{"formula": "diamond cubic Si", "sg": "Fd-3m", "case": "interstitial Re, charge 0, spin 1/2, about D2 symmetry, nucleus: Si with 4 Si at 2.35 to 2.36 Å, 4.5 Å from the atom with the most spin, mean of 4 alike, the lower in isotropic coupling's size of 2 such", "xc": "DFT-HSE06", "remark": "sensitive to the k-mesh; the isotropic part lacks core polarization", "smallest-magnitude principal value of the ²⁹Si hyperfine tensor [MHz]": -11.1, "²⁹Si principal hyperfine coupling constant (intermediate in magnitude) [MHz]": -11.8, "²⁹Si A-tensor eigenvalue of greatest magnitude [MHz]": -12.9}
{"formula": "4H-SiC", "sg": "P63mc", "case": "B on C's site, 4H polytype, charge +1, spin 1, on the quasi-cubic site of C, about Cs symmetry, nucleus: Si with 3 C at 1.87 to 1.88 Å and 1 B at 2.01 Å, 2.01 Å from the atom with the most spin", "xc": "DFT-HSE06", "remark": "the ground state is unsure; the isotropic part lacks core polarization", "smallest-magnitude principal value of the ²⁹Si hyperfine tensor [MHz]": 13.4, "²⁹Si principal hyperfine coupling constant (intermediate in magnitude) [MHz]": 14.0, "²⁹Si A-tensor eigenvalue of greatest magnitude [MHz]": -14.2}